tetragonal Ba4ZnAu (P4/mmm) | HISS | density of states within about 0.4 eV of the Fermi level 1.166 states/eV per atom | highest zone-centre vibration of the computed cell 98.53 cm⁻¹
Pd6HfSn (Fm-3m) | PBEsol | density of states within about 0.4 eV of the Fermi level 0.194 states/eV per atom | shear modulus (Hill average) 83.84 GPa | Young's modulus (Hill average) 219.8 GPa | highest zone-centre vibration of the computed cell 223.6 cm⁻¹ | energy of mixing from Pd3Sn and Pd3Hf in the Pm-3m structure 14.48 meV/atom | Poisson's ratio (Hill average) 0.311
Ni5PtCo2 (I4/mmm) | r2SCAN | density of states within about 0.4 eV of the Fermi level 0.946 states/eV per atom | spin polarisation near the Fermi level -70.42 % | highest zone-centre vibration of the computed cell 296.8 cm⁻¹ | largest spin moment on one atom 2.008 μB | energy of mixing from Ni3Co and Pt3Co in the Pm-3m structure -10.09 meV/atom
monoclinic Ta2Nb3W (Cm) | HSE12s | density of states within about 0.4 eV of the Fermi level 1.019 states/eV per atom | energy of mixing from Ta5W and Nb5W in the C2/m structure 10.75 meV/atom
WV2C2Si (P63/mmc), on the lattice of WTi2C2Si | HSE06 | density of states within about 0.4 eV of the Fermi level 0.642 states/eV per atom
monoclinic Hf2ZrSnSe8 (C2/m) | r2SCAN | density of states within about 0.4 eV of the Fermi level 0.165 states/eV per atom
Lu10CuAu (I4/mmm) | PBEsol | density of states within about 0.4 eV of the Fermi level 1.236 states/eV per atom | shear modulus (Hill average) 30.02 GPa | Young's modulus (Hill average) 75.64 GPa | elastic constant C11 86.68 GPa | elastic constant C12 37.54 GPa | elastic constant C13 36.94 GPa
tetragonal TaGa2 (P4/mmm) | PBEsol | density of states within about 0.4 eV of the Fermi level 0.522 states/eV per atom | Drude plasma energy (mean over directions) 4.609 eV | Drude plasma energy (in the basal plane) 3.262 eV | Drude plasma energy (along c) 6.515 eV | resistivity times mean free path, ρλ (mean over directions) 13.33 10⁻¹⁶ Ω m² | resistivity times mean free path, ρλ (in the basal plane) 22.56 10⁻¹⁶ Ω m²
tetragonal Au4Al (I4/m) | vdW-DF-cx | density of states within about 0.4 eV of the Fermi level 0.283 states/eV per atom
ZrWO4 (Pc) | TASK | density of states within about 0.4 eV of the Fermi level 0.307 states/eV per atom
orthorhombic CoGe2 (Cmce), shear strain of +1.8% between the [001] and [100] directions | r2SCAN | density of states within about 0.4 eV of the Fermi level 0.392 states/eV per atom | energy relative to the unstrained cell 1.026 meV/atom | shear stress 1.296 GPa
Hf3ZrC4 (Pm-3m) | PBEsol | density of states within about 0.4 eV of the Fermi level 0.148 states/eV per atom | shear modulus (Hill average) 187.2 GPa | Young's modulus (Hill average) 449.6 GPa | highest zone-centre vibration of the computed cell 575.9 cm⁻¹ | energy of mixing from ZrC and HfC in the Fm-3m structure 3.406 meV/atom | Poisson's ratio (Hill average) 0.201
trigonal W2V2SSe7 (P3m1) | LDA | density of states within about 0.4 eV of the Fermi level 0.331 states/eV per atom | spin polarisation near the Fermi level -14.04 % | largest spin moment on one atom 0.803 μB
trigonal BaSc3Al8 (P3m1) | HISS+SOC | density of states within about 0.4 eV of the Fermi level 0.453 states/eV per atom
rhombohedral HfCu3Se3S (R3m) | r2SCAN | density of states within about 0.4 eV of the Fermi level 0.686 states/eV per atom | highest zone-centre vibration of the computed cell 370.0 cm⁻¹ | energy of mixing from HfCu3S4 and HfCu3Se4 in the P-43m structure -3.214 meV/atom
Sn4SeS5 (Pm) | rVV10 | density of states within about 0.4 eV of the Fermi level 0.434 states/eV per atom | highest zone-centre vibration of the computed cell 258.3 cm⁻¹ | energy of mixing from Sn2Se3 and Sn2S3 in the R-3m structure -1.264 meV/atom
Ca2Cu2Ga (C2/m) | r2SCAN | density of states within about 0.4 eV of the Fermi level 0.473 states/eV per atom
orthorhombic Ta2NbN3 (Ima2) | PBEsol | density of states within about 0.4 eV of the Fermi level 0.126 states/eV per atom | shear modulus (Hill average) 188.9 GPa | Young's modulus (Hill average) 473.2 GPa | Poisson's ratio (Hill average) 0.253 | longitudinal speed of sound in a polycrystal 6.829 km/s | transverse speed of sound in a polycrystal 3.929 km/s
orthorhombic CaCu2In (Pmma) | HSE06 | density of states within about 0.4 eV of the Fermi level 0.327 states/eV per atom
tetragonal PdGa2 (I4/mcm) | mBEEF | density of states within about 0.4 eV of the Fermi level 0.374 states/eV per atom
monoclinic Sn5Se6 (C2/m) | AM05 | density of states within about 0.4 eV of the Fermi level 0.422 states/eV per atom
monoclinic Sc3Hf2ZrP6 (C2/m) | r2SCAN | density of states within about 0.4 eV of the Fermi level 0.339 states/eV per atom | highest zone-centre vibration of the computed cell 362.7 cm⁻¹ | energy of mixing from ScHfP2 and ScZrP2 in the R-3m structure -0.261 meV/atom
monoclinic Ti2TaNbCu8 (C2/m), (010) plane strained biaxially by +2%, remaining dimensions unchanged | HSE06 | density of states within about 0.4 eV of the Fermi level 0.336 states/eV per atom | energy relative to the unstrained cell 11.79 meV/atom | mean in-plane stress, positive in tension 6.689 GPa
monoclinic Sn5Ge4Pb3 (Cm) | LDA | density of states within about 0.4 eV of the Fermi level 0.150 states/eV per atom
Ta2HfSi3C6 (P3m1) | r²SCAN-L | density of states within about 0.4 eV of the Fermi level 0.301 states/eV per atom
NiPtPd8Bi2 (C2/m) | LDA (VWN) | density of states within about 0.4 eV of the Fermi level 0.911 states/eV per atom
orthorhombic Sc4InGa (Amm2) | LDA | density of states within about 0.4 eV of the Fermi level 1.209 states/eV per atom
tetragonal CrAl2ScN (P4/mmm), with the lattice vectors of CrFe2ScN | LDA | density of states within about 0.4 eV of the Fermi level 0.643 states/eV per atom | largest spin moment on one atom 0.001 μB
monoclinic Ca2ScSe3 (C2/m) | r2SCAN | density of states within about 0.4 eV of the Fermi level 0.426 states/eV per atom
cubic Co2SiGe3 (Pn-3m) | LDA | density of states within about 0.4 eV of the Fermi level 0.452 states/eV per atom | highest zone-centre vibration of the computed cell 295.5 cm⁻¹ | energy of mixing from CoSi2 and CoGe2 in the Fm-3m structure 31.86 meV/atom
tetragonal CuAl4Si (I41/amd) | PBEsol | density of states within about 0.4 eV of the Fermi level 0.318 states/eV per atom
tetragonal Y2La4Pd3Pt3 (I4/mmm) | HSE06 | density of states within about 0.4 eV of the Fermi level 0.594 states/eV per atom